Computed values

Crystal, Space group, Case, Theory, Result, experiment
Ti12HfIn3, Imm2, at 6 GPa, rMS-RPBEl, density of states N(E) averaged over approximately EF ± 0.4 eV 1.094 states/eV per atom, -
UCo2Ni2In, P-4m2, -, HSE06, density of states N(E) averaged over approximately EF ± 0.4 eV 0.536 states/eV per atom, -
monoclinic Y2O3, C2/m, +3% biaxial strain in the (010) plane, TPSS, "calculated direct gap Eg,dir 4.247 eV", "unstrained Y2O3 (cubic, Ia-3): band gap 5.6 eV"
HfGe2Si3N8, Pm, -, MACE-MPA-0 (machine-learned potential), VRH shear modulus G 57.10 GPa; E_Hill 154.2 GPa; Voigt-Reuss-Hill Poisson ratio ν_VRH 0.350; polycrystalline longitudinal sound velocity 7.006 km s⁻¹; transverse sound velocity vt of the polycrystalline aggregate 3.361 km s⁻¹; ΘD (elastic) 488.7 K, -